compound, case, functional, remark, result
aqueous oxidation of the Ge-H bond of GeH2(SiH3)-H (a SiGe cluster model) by H2O2 with HF, "one-step oxidation mechanism, with 3 additional explicit waters, etchant as a preformed complex at 1 M", ωB97M-V/SMD//B3LYP-D4, "this method missed its lab check; the change with temperature is unreliable; B3LYP-D4 and ωB97M-V disagree, so the saddle may be misplaced; probably too high, as this functional overestimates saddles with a long O-O bond; ωB97M-V's barriers for Ge and SiGe are far above those from measured etch rates", largest free energy barrier at 80 °C measured from the reactants or any preceding minimum 161.4 kJ mol⁻¹; base-10 logarithm of the per-bond Eyring rate in s⁻¹ at 80 °C and a pre-associated etchant concentration of 1 mol L⁻¹ -11.0
oxidation of the Si–C bond in low-k OSG (modeled as a Si(OH)2F-CH3 cluster) by H2SO5 in water, "+3 explicit H2O, [preassociated etchant] = 1 M, stepwise oxidation", ωB97M-V/SMD//B3LYP-D4, "this method missed its lab check; the change with temperature is unreliable; probably too high, as this functional overestimates saddles with a long O-O bond", largest free energy barrier at 80 °C measured from the reactants or any preceding minimum 157.8 kJ mol⁻¹; base-10 logarithm of the per-bond Eyring rate in s⁻¹ at 80 °C and a pre-associated etchant concentration of 1 mol L⁻¹ -10.5; largest free energy barrier at 130 °C measured from the reactants or any preceding minimum 167.7 kJ mol⁻¹; base-10 logarithm of the per-bond Eyring rate in s⁻¹ at 130 °C and a pre-associated etchant concentration of 1 mol L⁻¹ -8.8
"aqueous cleavage of the Si-C bond of SiF3-CH2OH (a cluster model of a low-k film, as made or after a plasma) by HF", "associative pathway, 3 additional explicit waters, etchant concentration 1 mol/L", ωB97M-V/SMD//B3LYP-D4, this method missed its lab check; the change with temperature is unreliable, largest free energy barrier at 80 °C measured from the reactants or any preceding minimum 131.4 kJ mol⁻¹; decadic logarithm of the Eyring–Polanyi rate per bond in s⁻¹ at 80 °C with etchant at 1 mol dm⁻³ -6.6
"NH3-assisted aqueous-phase reaction GeH(GeH3)(OH)-GeH3 + H2O (Ge–Ge cleavage, Ge cluster model)", "associative pathway, 3 additional explicit waters, etchant concentration 1 mol/L", ωB97M-V/SMD//B3LYP-D4, this method missed its lab check; the change with temperature is unreliable; ωB97M-V's barriers for Ge and SiGe are far above those from measured etch rates, largest free energy barrier at 80 °C measured from the reactants or any preceding minimum 127.3 kJ mol⁻¹; decadic logarithm of the Eyring–Polanyi rate per bond in s⁻¹ at 80 °C with etchant at 1 mol dm⁻³ -6.0
the aqueous oxidation of the Si-Sb bond of Si(OH)3-SbH2 (a cluster model of antimony-doped silicon) by peracetic acid, "3 further explicit waters, etchant at 1 mol/L, one-step oxidation", ωB97M-V/SMD//B3LYP-D4, this method missed its lab check; the change with temperature is unreliable, largest free energy barrier at 80 °C measured from the reactants or any preceding minimum 85.5 kJ mol⁻¹; decadic logarithm of the Eyring–Polanyi rate per bond in s⁻¹ at 80 °C with etchant at 1 mol dm⁻³ 0.2
OH⁻ attack on an Al(OH)2(H2O)-PH2 cluster representing AlP with Al–P bond rupture in aqueous medium, "microsolvated by 3 additional H2O, c(etchant) = 1 mol/L, bond hydrolysis", ωB97M-V/SMD//B3LYP-D4, "this method missed its lab check; the change with temperature is unreliable; the metal has fewer neighbors than in many solids, so may react far more easily than its film; the metal may hold too few waters; ωB97M-V's barriers on metals are below measured ones", largest free energy barrier at 80 °C measured from the reactants or any preceding minimum 30.6 kJ mol⁻¹; decadic logarithm of the Eyring–Polanyi rate per bond in s⁻¹ at 80 °C with etchant at 1 mol dm⁻³ 8.3
cleavage of the Si–O bond by HF in water for the Si(OH)F2-OSiH3 cluster model of SiO2, "1 extra explicit H2O, 1 M etchant, associative mechanism", ωB97M-V/SMD//B3LYP-D4, this method missed its lab check; the change with temperature is unreliable, largest free energy barrier at 80 °C measured from the reactants or any preceding minimum 59.7 kJ mol⁻¹; decadic logarithm of the Eyring–Polanyi rate per bond in s⁻¹ at 80 °C with etchant at 1 mol dm⁻³ 4.0
"H2O2-mediated Al-N cleavage of cluster AlCl2(H2O)-NHAl(OH)2(H2O) (modelling AlN) in aqueous solution, O-O bond kept", "3 additional explicit H₂O, etchant at 1 mol L⁻¹, path starting with binding of the new group at the metal center", ωB97M-V/SMD//B3LYP-D4, "this method missed its lab check; the change with temperature is unreliable; the metal has fewer neighbors than in many solids, so may react far more easily than its film; the metal may hold too few waters; ωB97M-V's barriers on metals are below measured ones; forms with a further bridge, which can be much lower, were left out", largest free energy barrier at 80 °C measured from the reactants or any preceding minimum 77.7 kJ mol⁻¹; decadic logarithm of the Eyring–Polanyi rate per bond in s⁻¹ at 80 °C with etchant at 1 mol dm⁻³ 1.4
the aqueous cleavage of the Al-P bond of Al(OH)2(H2O)-PH2 (a cluster model of AlP) by acid hydrolysis with H3O⁺, "3 further explicit waters, etchant at 1 mol/L, hydrolysis", ωB97M-V/SMD//B3LYP-D4, "this method missed its lab check; the change with temperature is unreliable; the metal has fewer neighbors than in many solids, so may react far more easily than its film; the metal may hold too few waters; ωB97M-V's barriers on metals are below measured ones", largest free energy barrier at 80 °C measured from the reactants or any preceding minimum 45.2 kJ mol⁻¹; decadic logarithm of the Eyring–Polanyi rate per bond in s⁻¹ at 80 °C with etchant at 1 mol dm⁻³ 6.2; largest free energy barrier at 160 °C measured from the reactants or any preceding minimum 62.4 kJ mol⁻¹; decadic logarithm of the Eyring–Polanyi rate per bond in s⁻¹ at 160 °C with etchant at 1 mol dm⁻³ 5.4
HF2⁻ attack on a ScCl2(H2O)-NHSc(OH)2(H2O) cluster representing ScN with Sc–N bond rupture in aqueous medium, "3 additional explicit H₂O, etchant at 1 mol L⁻¹, path starting with binding of the new group at the metal center", ωB97M-V/SMD//B3LYP-D4, "this method missed its lab check; the change with temperature is unreliable; rough, as its top isn't a saddle; the metal has fewer neighbors than in many solids, so may react far more easily than its film; the metal may hold too few waters; ωB97M-V's barriers on metals are below measured ones; forms with a further bridge, which can be much lower, were left out", largest free energy barrier at 80 °C measured from the reactants or any preceding minimum 61.2 kJ mol⁻¹; decadic logarithm of the Eyring–Polanyi rate per bond in s⁻¹ at 80 °C with etchant at 1 mol dm⁻³ 3.8
the aqueous oxidation of the Ge-Ge bond of GeH3-GeH3 (a cluster model of germanium) by peracetic acid with HF, "3 further explicit waters, etchant at 1 mol/L, its parts already together, one-step oxidation", ωB97M-V/SMD//B3LYP-D4, "this method missed its lab check; the change with temperature is unreliable; B3LYP-D4 and ωB97M-V disagree, so the saddle may be misplaced; probably too high, as this functional overestimates saddles with a long O-O bond; ωB97M-V's barriers for Ge and SiGe are far above those from measured etch rates", largest free energy barrier at 80 °C measured from the reactants or any preceding minimum 169.0 kJ mol⁻¹; base-10 logarithm of the per-bond Eyring rate in s⁻¹ at 80 °C and a pre-associated etchant concentration of 1 mol L⁻¹ -12.1
"reaction Si(SiH3)(OH)2-SiH3 + H2O (Si-Si cleavage, aqueous, Si cluster model)", "+2 explicit H2O, pure H2O, direct, no adduct", ωB97M-V/SMD//B3LYP-D4, this method missed its lab check; the change with temperature is unreliable; a lower path may exist, largest free energy barrier at 80 °C measured from the reactants or any preceding minimum 104.7 kJ mol⁻¹; base-10 logarithm of the per-bond Eyring rate (s⁻¹) in neat water at 80 °C -2.6; largest free energy barrier at 160 °C measured from the reactants or any preceding minimum 117.5 kJ mol⁻¹; base-10 logarithm of the per-bond Eyring rate (s⁻¹) in neat water at 160 °C -1.2
"water attack on the Si-O bond of Si(OH)3-OH, assisted by NH3, in aqueous solution", "associative pathway, 3 additional explicit waters, etchant concentration 1 mol/L", ωB97M-V/SMD//B3LYP-D4, this method missed its lab check; the change with temperature is unreliable, largest free energy barrier at 80 °C measured from the reactants or any preceding minimum 69.7 kJ mol⁻¹; decadic logarithm of the Eyring–Polanyi rate per bond in s⁻¹ at 80 °C with etchant at 1 mol dm⁻³ 2.6
the aqueous cleavage of the Si-N bond of SiF3-NHBH2 (a cluster model of SiBN) by H3PO4, "3 further explicit waters, etchant at 1 mol/L, associative path", ωB97M-V/SMD//B3LYP-D4, this method missed its lab check; the change with temperature is unreliable; ωB97M-V's Si-N barriers are far below those from measured etch rates, largest free energy barrier at 80 °C measured from the reactants or any preceding minimum 73.6 kJ mol⁻¹; decadic logarithm of the Eyring–Polanyi rate per bond in s⁻¹ at 80 °C with etchant at 1 mol dm⁻³ 2.0; largest free energy barrier at 160 °C measured from the reactants or any preceding minimum 90.3 kJ mol⁻¹; decadic logarithm of the Eyring–Polanyi rate per bond in s⁻¹ at 160 °C with etchant at 1 mol dm⁻³ 2.1
aqueous-phase oxidation of Zn(OH)(H2O)2-SH (a model cluster for ZnS) with H2O2 at the Zn-S bond, "stepwise oxidative pathway, 1 M etchant, 3 added explicit waters", ωB97M-V/SMD//B3LYP-D4, "this method missed its lab check; the change with temperature is unreliable; probably too high, as this functional overestimates saddles with a long O-O bond; the metal has fewer neighbors than in many solids, so may react far more easily than its film; the metal may hold too few waters; ωB97M-V's barriers on metals are below measured ones", largest free energy barrier at 80 °C measured from the reactants or any preceding minimum 134.9 kJ mol⁻¹; decadic logarithm of the Eyring–Polanyi rate per bond in s⁻¹ at 80 °C with etchant at 1 mol dm⁻³ -7.1
aqueous cleavage of the Ge-H bond of GeH2(GeH3)-H (a cluster model of germanium) by acid hydrolysis with H3O⁺, "3 extra explicit H2O, [etchant] = 1 M, direct route, no adduct", ωB97M-V/SMD//B3LYP-D4, this method missed its lab check; the change with temperature is unreliable; ωB97M-V's barriers for Ge and SiGe are far above those from measured etch rates, largest free energy barrier at 80 °C measured from the reactants or any preceding minimum 153.8 kJ mol⁻¹; decadic logarithm of the Eyring–Polanyi rate per bond in s⁻¹ at 80 °C with etchant at 1 mol dm⁻³ -9.9; largest free energy barrier at 160 °C measured from the reactants or any preceding minimum 167.7 kJ mol⁻¹; decadic logarithm of the Eyring–Polanyi rate per bond in s⁻¹ at 160 °C with etchant at 1 mol dm⁻³ -7.3